At the PBE level, Ga2Al2GeO8 (space group C2/m) (-2.4% uniaxial strain along [001]) shows an average electron effective mass of 0.32 m_0.